Calculated properties

With r2SCAN meta-GGA, we obtain for an In atom (with a share of the trapped electrons; neighbours O at 2.08, 2.12 and 2.17 Å; nearest metal Ga at 2.51 Å; 5.37 Å from the defect) at an O vacancy holding one H (charge -1; as H on metal; the missing O was bonded to 3 Ga; nearest metals Ga at 1.6 Å, Ga at 2.1 Å, Ga at 2.9 Å, In at 3.1 Å and In at 3.4 Å) in amorphous indium gallium oxide with an atomic In:Ga ratio of 1:2 (remark: such values missed their lab check, which had only other elements; a learned potential made the glass; metals trap two of the electrons, and in HSE06 such forms are almost never as stable as charge +1; includes a lasting rearrangement of the glass) a quadrupole coupling C_Q of ¹¹⁵In of -412 MHz and a field-gradient asymmetry η of 0.62.
With r2SCAN meta-GGA, we obtain for an O atom (of a hydroxyl; neighbours Ga at 1.94 Å (which has 4 O), Zn at 2.04 Å (4 O), Zn at 2.10 Å (4 O); H at 0.983 Å; 0.98 Å from the defect) at interstitial H (charge -1; as a hydroxyl; nearest metals Ga at 2.3 Å, Zn at 2.4 Å, Zn at 2.6 Å, Zn at 2.7 Å and Zn at 3.0 Å) in amorphous gallium zinc oxide with an atomic Ga:Zn ratio of 1:2 (remark: such values missed their lab check; a learned potential made the glass; metals trap two of the electrons, and in HSE06 such forms are almost never as stable as charge +1; includes a lasting rearrangement of the glass) a quadrupole coupling C_Q of ¹⁷O of -5.26 MHz and a field-gradient asymmetry η of 0.41.
With r2SCAN ΔSCF, we obtain for a Zn atom (with a share of the trapped electrons; neighbours O at 1.96 and 1.97 Å; nearest metal Zn at 2.42 Å; 1.66 Å from the defect) at an O vacancy with one H 4.2 Å away (charge -1; as H on metal; the missing O was bonded to 4 Zn; the metals nearest to the vacant site are Zn at 1.5 Å, Zn at 1.7 Å, In at 2.1 Å, Zn at 2.7 Å and Zn at 3.3 Å) in amorphous In-Ga-Zn-O (In:Ga:Zn = 1:1:4) (remark: not checked against measurements; a learned potential made the glass; it may ionize in a larger cell; metals trap two of the electrons, and in HSE06 such forms are almost never as stable as charge +1; without the cell's charged background, about 0.2 eV higher per unit of positive charge) a core-level Zn 2p binding-energy shift (relative to its element's mean in the defect-free film) of -0.18 eV.
Calculations on Sr and Si co-doped wurtzite AlN (4.17% and 4.17% of cation sites, respectively) (zero pressure, single Al₄₄Sr₂Si₂N₄₈ SQS realization, uniform (no nucleation or domain walls) switching through the layered hexagonal structure) with HSE06 on r2SCAN+rVV10 geometries (remark: not checked against measurements) yield a switching barrier of 283.1 meV per formula unit.